DFT results

| crystal | system | method | remark | result |
|---|---|---|---|---|
| a-Si3N4 with 4.3 NH2/nm² and 4.3 NH/nm² | Mo(CO)6 adsorbed on a full inhibitor layer of butylamine (bound by BuNH2 → C4H11N*; 1.7 per nm²), less one molecule per cell,, in-plane cell area 1.16 nm² | transition-state theory on HSE06-D3(BJ)//r2SCAN+rVV10 | not checked against measurements; one patch of a glass that a learned potential made; the slab has a lower form; with estimated vibrations | Arrhenius activation energy of molecular desorption (250 °C) 0.59 eV; log10 of the rate constant of molecular desorption in s⁻¹ (150 °C) 9.4; log10 of the rate constant of molecular desorption in s⁻¹ (250 °C) 10.7; log10 of the rate constant of molecular desorption in s⁻¹ (350 °C) 11.6 |
| methylated amorphous SiO2 (a model of SiOCH), with 2.8 Si-CH3 and 1.4 OH per nm² | bis(ethylcyclopentadienyl)ruthenium adsorbed on a full inhibitor layer of pivalic acid (bound by tBuCOOH + OH* → C5H9O2* + H2O; 0.7 per nm²), 1.45 nm² cell | transition-state theory on ωB97M-V//r2SCAN+rVV10 | not checked against measurements; one patch of a glass that a learned potential made; the slab may have a lower form; with estimated vibrations | Arrhenius activation energy of molecular desorption (250 °C) 0.74 eV; log10 of the rate constant of molecular desorption in s⁻¹ (150 °C) 9.4; log10 of the rate constant of molecular desorption in s⁻¹ (250 °C) 11.1; log10 of the rate constant of molecular desorption in s⁻¹ (350 °C) 12.2 |
| pristine W(110) | bis(cyclopentadienyl)dimethylhafnium adsorbed on a full inhibitor layer of acetylacetone (enol) (bound by Hacac → C5H7O2* + ½ H2; 2.7 per nm²), in-plane cell area 1.48 nm² | transition-state theory on r2SCAN+rVV10 | not checked against measurements; with estimated vibrations | Arrhenius activation energy of molecular desorption (250 °C) 0.57 eV; log10 of the prefactor of molecular desorption in s⁻¹ (250 °C) 17.8; log10 of the rate constant of molecular desorption in s⁻¹ (150 °C) 11.0; log10 of the rate constant of molecular desorption in s⁻¹ (250 °C) 12.3 |
| pristine Ru(0001) | MoCl5 adsorbed on a full inhibitor layer of trimethoxy(propyl)silane (bound by Si(nPr)(OMe)3 → SiC6H15O3* + ½ H2; 1.9 per nm²), less one molecule per cell,, in-plane cell area 1.57 nm² | transition-state theory on optB88-vdW//r2SCAN+rVV10 | not checked against measurements; with estimated vibrations | Arrhenius activation energy of molecular desorption (400 °C) 5.32 eV; log10 of the rate constant of molecular desorption in s⁻¹ (250 °C) -32.7; log10 of the rate constant of molecular desorption in s⁻¹ (400 °C) -21.2; log10 of the rate constant of molecular desorption in s⁻¹ (550 °C) -14.0 |
| a-Al2O3 slab with 7.2 surface OH per nm² | bis(ethylcyclopentadienyl)ruthenium adsorbed on a full inhibitor layer of (dimethylamino)trimethylsilane (bound by SiMe3(NMe2) + H* → SiC3H9* + C2H7N; 2.7 per nm²), in-plane cell area 1.11 nm² | transition-state theory on r2SCAN+rVV10 | not checked against measurements; one patch of a glass that a learned potential made; the slab has a lower form; with estimated vibrations | Arrhenius activation energy of molecular desorption (250 °C) 0.65 eV; log10 of the prefactor of molecular desorption in s⁻¹ (250 °C) 18.2; log10 of the rate constant of molecular desorption in s⁻¹ (150 °C) 10.5; log10 of the rate constant of molecular desorption in s⁻¹ (250 °C) 12.0; log10 of the rate constant of molecular desorption in s⁻¹ (350 °C) 13.0 |